DFT results

crystal  space group  case  theory  result
AlMo4S8  F-43m  -  r2SCAN  incompressibility 98 GPa
L21 MnCo₂Sb (331) surface  -  -  r2SCAN  surface energy 1.83 J/m²
orthorhombic GaZn₃Li (011) surface  Cmcm  -  r2SCAN  surface energy 0.65 J/m²
tetragonal Ba₂S₃  I4₁md  -  r²SCAN+U+rVV10  shear elastic modulus 18 GPa; Young's modulus E 46 GPa
MgIrBr6  C2  (11-2) surface  r2SCAN  surface energy 0.13 J/m²
cubic Ru₂TaMg  Fm3̄m  -  r2SCAN  maximum phonon frequency ω_max at the Gamma point (no NAC) 333 cm^-1; lowest optical phonon frequency 150 cm^-1; rms vibrational wavenumber 205 cm^-1
zircon-type scandium phosphate  I4₁/amd  -  HSE06  calculated smallest direct band-gap energy E_g,dir 6.99 eV
orthorhombic Sc₄Sb₃S  Cmmm  -  r2SCAN  atomic volume 23.5 Å3/atom